DFT results

According to GGA-PBEsol, a Ge-for-B substitution (Ge_B) in bandylite (BClCuH4O4) (1 in 4) has a M_tot per cell of 3 Bohr magnetons and a maximum local spin moment of 0.540 Bohr magnetons.